{"formula": "gaseous MoCl5(SH)", "case": "name: pentachloro(sulfanyl)molybdenum", "xc": "ωB97M-V//ωB97X-D3(BJ)", "remark": "not checked against measurements; far from the other functionals", "EA (vertical) [eV]": 4.42, "adiabatic electron affinity [eV]": 4.83, "negative-ion vertical detachment energy [eV]": 5.08}
{"formula": "gaseous Ni(CO)2", "case": "name: dicarbonylnickel", "xc": "CCSD(T)//ωB97X-D3(BJ)", "remark": "not checked against measurements; spin-contaminated", "EA (vertical) [eV]": 0.22, "adiabatic electron affinity [eV]": 0.38, "negative-ion vertical detachment energy [eV]": 0.47}
{"formula": "gaseous NbI2", "case": "name: niobium diiodide", "xc": "PBE0-D3(BJ)//ωB97X-D3(BJ)", "remark": "not checked against measurements; probably a little low, as the bonds to iodine come out too short", "EA (vertical) [eV]": 1.81, "negative-ion vertical detachment energy [eV]": 2.10}
{"formula": "gaseous RuI4", "case": "name: ruthenium tetraiodide", "xc": "CCSD(T)//ωB97X-D3(BJ)", "remark": "not checked against measurements; probably a little low, as the bonds to iodine come out too short", "EA (vertical) [eV]": 2.99}
{"formula": "gaseous MoO2ClI", "case": "name: chloroiododioxomolybdenum", "xc": "CCSD(T)//ωB97X-D3(BJ)", "remark": "not checked against measurements; probably a little low, as the bonds to iodine come out too short", "EA (vertical) [eV]": 2.02, "negative-ion vertical detachment energy [eV]": 2.96}
{"formula": "gaseous HfO", "case": "name: hafnium monoxide", "xc": "PBE0-D3(BJ)//ωB97X-D3(BJ)", "remark": "not checked against measurements; includes a large, rough spin-orbit shift", "EA (vertical) [eV]": 0.67, "adiabatic electron affinity [eV]": 0.70, "negative-ion vertical detachment energy [eV]": 0.82}
{"formula": "gaseous CrOF3", "case": "name: trifluorooxochromium", "xc": "ωB97M-V//ωB97X-D3(BJ)", "remark": "not checked against measurements; the double hybrid and the other functionals disagree", "EA (vertical) [eV]": 3.40, "adiabatic electron affinity [eV]": 4.07, "negative-ion vertical detachment energy [eV]": 4.71}
{"formula": "gaseous Ir(CO)(CNMe)", "case": "name: carbonyl(methyl isocyanide)iridium", "xc": "B2GP-PLYP-D3(BJ)//ωB97X-D3(BJ)", "remark": "not checked against measurements; includes a large, rough spin-orbit shift", "EA (vertical) [eV]": 0.77}
{"formula": "gaseous ReI4", "case": "name: rhenium tetraiodide", "xc": "ωB97M-V//ωB97X-D3(BJ)", "remark": "not checked against measurements; probably a little low, as the bonds to iodine come out too short", "EA (vertical) [eV]": 3.02, "negative-ion vertical detachment energy [eV]": 4.24}
{"formula": "gaseous Ti(NMe2)2", "case": "name: bis(dimethylamido)titanium", "xc": "ωB97M-V//ωB97X-D3(BJ)", "remark": "not checked against measurements; spin-contaminated", "EA (vertical) [eV]": 0.27}
{"formula": "gaseous CoF(CO)3", "case": "name: tricarbonylfluorocobalt", "xc": "ωB97M-V//ωB97X-D3(BJ)", "remark": "not checked against measurements; the double hybrid and the other functionals disagree; a ground state's spin is unsure; spin-contaminated", "EA (vertical) [eV]": 0.81}
{"formula": "gaseous SeI2", "case": "name: selenium diiodide", "xc": "B2GP-PLYP-D3(BJ)//ωB97X-D3(BJ)", "remark": "not checked against measurements; probably a little low, as the bonds to iodine come out too short", "EA (vertical) [eV]": 1.40, "negative-ion vertical detachment energy [eV]": 3.27}
{"formula": "gaseous CoFCl", "case": "name: chlorofluorocobalt", "xc": "CCSD(T)//ωB97X-D3(BJ)", "remark": "not checked against measurements; spin-contaminated", "EA (vertical) [eV]": 2.25, "adiabatic electron affinity [eV]": 2.26, "negative-ion vertical detachment energy [eV]": 2.36}
{"formula": "gaseous AlH", "case": "name: aluminium monohydride", "xc": "PBE0-D3(BJ)//ωB97X-D3(BJ)", "remark": "not checked against measurements", "EA (vertical) [eV]": 0.30}
{"formula": "gaseous HfS", "case": "name: hafnium monosulfide", "xc": "CCSD(T)//ωB97X-D3(BJ)", "remark": "not checked against measurements; includes a large, rough spin-orbit shift", "EA (vertical) [eV]": 1.04, "adiabatic electron affinity [eV]": 1.17, "negative-ion vertical detachment energy [eV]": 1.25}
{"formula": "gaseous OsI3", "case": "name: osmium triiodide", "xc": "PBE0-D3(BJ)//ωB97X-D3(BJ)", "remark": "not checked against measurements; probably a little low, as the bonds to iodine come out too short", "EA (vertical) [eV]": 2.68, "negative-ion vertical detachment energy [eV]": 3.43}